Computed values

Crystal & Symmetry & System & Theory & Result \\
\hline
BiGaGe2Te6 & R3 & - & r2SCAN+rVV10 & bulk elastic modulus 27 GPa \\
Ac2BiO2 & Cmce & - & r²SCAN & volume per atom 26.3 Å3/atom \\
Zr3S4 & R3m & no spin & r²SCAN & E_form -1.72 eV/atom \\
CaB2 & P6/mmm & - & r²SCAN & E_compound − E_competing phases 181 meV atom⁻¹; electronic density of states at the Fermi level N(E_F) 0.29 per eV per atom \\